r²SCAN+U gives NaLiPuCl5 in C2/c an avg. Bader charge (Na) of 0.91 e, an avg. Bader charge (Li) of 0.90 e, an avg. Bader charge (Pu) of 2.08 e and an avg. Bader charge (Cl) of -0.78 e.
DFT (r2SCAN) predicts that monoclinic MnPd₄Au in C2/m has an avg. Bader charge (Mn) of 1.00 e, an avg. Bader charge (Pd) of -0.17 e and an avg. Bader charge (Au) of -0.30 e.
DFT (r2SCAN) gives cubic HfZn₂₂ in Fd3̄m an avg. Bader charge (Hf) of 1.39 e and an avg. Bader charge (Zn) of -0.06 e.
DFT (r2SCAN) predicts that Mg6ZrS8 in Fm-3m has an avg. Bader charge (Mg) of 1.71 e, an avg. Bader charge (Zr) of 2.24 e and an avg. Bader charge (S) of -1.57 e.
r²SCAN+rVV10 gives TlSe-type InGaSe2 in I4/mcm an avg. Bader charge (In) of 0.56 e, an avg. Bader charge (Ga) of 1.07 e and an avg. Bader charge (Se) of -0.81 e.
DFT (r2SCAN) gives trigonal Rb₃NaCd₂F₉ in P3̄m1 an avg. Bader charge (Rb) of 0.91 e, an avg. Bader charge (Na) of 0.90 e, an avg. Bader charge (Cd) of 1.57 e and an avg. Bader charge (F) of -0.75 e.
DFT (r2SCAN) gives CsGe in I41/acd an avg. Bader charge (Cs) of 0.69 e and an avg. Bader charge (Ge) of -0.69 e.
DFT (r2SCAN) gives orthorhombic V₂RuSi in Ama2 an avg. Bader charge (V) of 0.83 e, an avg. Bader charge (Ru) of -0.98 e and an avg. Bader charge (Si) of -0.67 e.
DFT (r2SCAN) gives orthorhombic Y₃Co₂Ge₇ in Cmmm an avg. Bader charge (Y) of 1.66 e, an avg. Bader charge (Co) of -0.54 e and an avg. Bader charge (Ge) of -0.56 e.
DFT (r2SCAN) gives hexagonal SmMn₆Ge₆ in P6/mmm an avg. Bader charge (Sm) of 1.43 e, an avg. Bader charge (Mn) of 0.27 e and an avg. Bader charge (Ge) of -0.51 e.
r²SCAN+U gives orthorhombic SrCeO₂I in Cmcm an avg. Bader charge (Sr) of 1.58 e, an avg. Bader charge (Ce) of 2.00 e, an avg. Bader charge (O) of -1.39 e and an avg. Bader charge (I) of -0.81 e.
DFT (r2SCAN) gives Ba6RhSn2 in P21/c an avg. Bader charge (Ba) of 1.03 e, an avg. Bader charge (Rh) of -1.62 e and an avg. Bader charge (Sn) of -2.16 e.
DFT (r2SCAN) predicts that cubic AgCuCr₄Se₈ in F4̄3m has an avg. Bader charge (Ag) of 0.36 e, an avg. Bader charge (Cu) of 0.52 e, an avg. Bader charge (Cr) of 1.24 e and an avg. Bader charge (Se) of -0.73 e.
r²SCAN+rVV10 predicts that monoclinic PdSe₆Cl₂ in P2₁/c has an avg. Bader charge (Pd) of 0.46 e, an avg. Bader charge (Se) of 0.09 e and an avg. Bader charge (Cl) of -0.52 e.
DFT (r2SCAN) predicts that Er₃Ga₅O₁₂ garnet has an avg. Bader charge (Er) of 2.24 e, an avg. Bader charge (Ga) of 1.95 e and an avg. Bader charge (O) of -1.37 e.
DFT (r2SCAN) predicts that hexagonal Nb₄AuC₂O in P6̄m2 has an avg. Bader charge (Nb) of 1.58 e, an avg. Bader charge (Au) of -1.06 e, an avg. Bader charge (C) of -1.93 e and an avg. Bader charge (O) of -1.39 e.
DFT (r2SCAN) predicts that triclinic Sm₂Mo₄O₁₅ in P1̄ has an avg. Bader charge (Sm) of 2.34 e, an avg. Bader charge (Mo) of 2.79 e and an avg. Bader charge (O) of -1.05 e.
r²SCAN+rVV10 predicts that artroeite (PbAl(OH)₂F₃) has an avg. Bader charge (Pb) of 1.56 e, an avg. Bader charge (Al) of 2.61 e, an avg. Bader charge (O) of -1.43 e, an avg. Bader charge (H) of 0.64 e and an avg. Bader charge (F) of -0.87 e.
r²SCAN+rVV10 gives rhombohedral Y₈Si₃Te₃S in R3̄m an avg. Bader charge (Y) of 1.61 e, an avg. Bader charge (Si) of -2.26 e, an avg. Bader charge (Te) of -1.49 e and an avg. Bader charge (S) of -1.58 e.
DFT (r2SCAN) predicts that tetragonal Sr₂Ir₃CuAs₄ in P4̄m2 has an avg. Bader charge (Sr) of 1.41 e, an avg. Bader charge (Ir) of -0.72 e, an avg. Bader charge (Cu) of 0.18 e and an avg. Bader charge (As) of -0.21 e.
DFT (r2SCAN) predicts that orthorhombic Zr₃Pt in Cmcm has an avg. Bader charge (Zr) of 0.77 e and an avg. Bader charge (Pt) of -2.32 e.
DFT (r2SCAN) gives Ca4Ni in Pm-3m an avg. Bader charge (Ca) of 0.83 e and an avg. Bader charge (Ni) of -3.31 e.
DFT (r2SCAN) predicts that beta-PrZnPO has an avg. Bader charge (Pr) of 2.07 e, an avg. Bader charge (Zn) of 0.66 e, an avg. Bader charge (P) of -1.31 e and an avg. Bader charge (O) of -1.41 e.
DFT (r2SCAN) predicts that monoclinic Pt₃Ga₂Sn in P2₁/m has an avg. Bader charge (Pt) of -0.84 e, an avg. Bader charge (Ga) of 0.80 e and an avg. Bader charge (Sn) of 0.92 e.